DFT results

Task: estimate the SevenNet-l3i5 (machine-learned potential) result for Ru4Nb3Ti [No. 65].
Answer: cell volume per atom 15.7 Å3/atom